Fe2Ga3Ge [Fd-3m] / r2SCAN / maximum on-site magnetic moment: 1.94 μB / saturation magnetization: 0.00 T / lowest energy among non-FM spin configurations, referenced to FM: -131 meV per magnetic atom
NaO7V3 [Pmn21] / r2SCAN+U / maximum on-site magnetic moment: 0.67 μB / saturation magnetization: 0.00 T / lowest energy among non-FM spin configurations, referenced to FM: -4 meV per magnetic atom
Y6MnTe2 [P-62m] / r2SCAN / maximum on-site magnetic moment: 3.65 μB / saturation magnetization: 0.03 T / absolute DOS spin polarization at EF: 19 % / lowest energy among non-FM spin configurations, referenced to FM: 39 meV per magnetic atom
CrGa3Mg2 [Cmcm] / r2SCAN / maximum on-site magnetic moment: 2.92 μB / saturation magnetization: 0.00 T / absolute DOS spin polarization at EF: 0.00 % / lowest energy among non-FM spin configurations, referenced to FM: -342 meV per magnetic atom